Task: estimate the r2SCAN result for a sheet of PbO (on the lattice of SnO).
Answer: ionization potential (IP) 5.1 eV

Task: estimate the HSE06 result for a freestanding sheet of ordered In$_{0.5}$Ga$_{0.5}$S$_{0.5}$Se$_{0.5}$ (remark: doubtful).
Answer: ionization potential (IP) 6.8 eV

Q: What does HSEsol give for a freestanding sheet of ordered W$_{0.5}$Mo$_{0.5}$S$_{2}$ (remark: doubtful: the step to a band edge, which was taken from another method's bands, may not hold here)?
A: The ionization potential (IP) is 6.1 eV.

Task: estimate the r2SCAN result for a freestanding sheet of CoO$_{2}$ (ε$_{yy}$ = +3.2%, other strain components zero, y in-plane and ⊥ shortest lattice vector).
Answer: ionization potential (IP) 8.1 eV

Task: estimate the PBEsol result for a freestanding sheet of ordered PtS$_{1.25}$Te$_{0.5}$Se$_{0.25}$ (remark: doubtful).
Answer: ionization potential (IP) 5.1 eV

Task: estimate the PBE result for a sheet of WSeTe (+2.4% biaxial strain in its plane) (remark: doubtful).
Answer: ionization potential (IP) 5.3 eV

Q: What does PBEsol give for a freestanding sheet of MgI$_{2}$?
A: The ionization potential (IP) is 6.4 eV.

Task: estimate the PBEsol result for a freestanding sheet of GaSe (under an in-plane biaxial strain of +0.75%).
Answer: ionization potential (IP) 5.8 eV

Q: What does PBE give for a freestanding sheet of SnS$_{2}$?
A: The ionization potential (IP) is 6.8 eV.

Q: What does r2SCAN give for a freestanding sheet of Bi$_{3}$SbSe$_{6}$ (remark: doubtful)?
A: The ionization potential (IP) is 6.0 eV.

Q: What does HSE06@PBE give for a freestanding sheet of ordered Sn$_{0.5}$Ge$_{0.5}$Bi$_{2}$Te$_{4}$ (under an in-plane biaxial strain of +2.4%)?
A: The ionization potential (IP) is 5.3 eV.

Q: What does PBE give for a freestanding sheet of CdCl$_{2}$?
A: The ionization potential (IP) is 8.0 eV.

Q: What does PBE give for a freestanding sheet of Sb$_{2}$Te$_{3}$?
A: The ionization potential (IP) is 5.0 eV.

Q: What does PBE give for a freestanding sheet of SnBiSbTe$_{4}$?
A: The ionization potential (IP) is 5.1 eV.

Task: estimate the PBEsol result for a freestanding sheet of ZrS$_{2}$.
Answer: ionization potential (IP) 6.4 eV

Q: What does r2SCAN give for a freestanding sheet of CoBr$_{2}$?
A: The ionization potential (IP) is 6.7 eV.

Task: estimate the PBE0@PBE result for a freestanding sheet of ordered WS$_{1.5}$Se$_{0.5}$ (remark: doubtful).
Answer: ionization potential (IP) 6.3 eV

Task: estimate the HSE06 result for a freestanding sheet of SnSeTe (remark: doubtful: this k-mesh is coarse for a metal).
Answer: ionization potential (IP) 5.9 eV

Task: estimate the PBE0@PBE result for a freestanding sheet of Zn$_{2}$PI (remark: doubtful).
Answer: ionization potential (IP) 4.8 eV

Q: What does r2SCAN give for a sheet of SnBiInTe4 (remark: doubtful)?
A: The ionization potential (IP) is 4.9 eV.

Q: What does HSE06@PBE give for a freestanding sheet of SnCdSe$_{2}$ (remark: doubtful)?
A: The ionization potential (IP) is 5.9 eV.

Q: What does LDA give for a freestanding sheet of Sn$_{3}$Se$_{5}$S?
A: The ionization potential (IP) is 6.4 eV.

Q: What does RPBE give for a freestanding sheet of ordered Hf$_{0.6}$Zr$_{0.4}$S$_{2}$?
A: The ionization potential (IP) is 6.4 eV.

Task: estimate the PBE result for a sheet of Zn2NBr (+1% biaxial strain in its plane) (remark: doubtful).
Answer: ionization potential (IP) 4.4 eV